Task: estimate the DFT (PBEsol) result for BaSrPb$_2$Se$_4$ (space group P2/m).
Answer: minimum optical phonon frequency ω$_{min}$ at the Γ point (imaginary modes negative) 39.67 1/cm